Mo2CoGa2B2 (space group Cmmm) | DFT-r2SCAN | E_f -0.27 eV per atom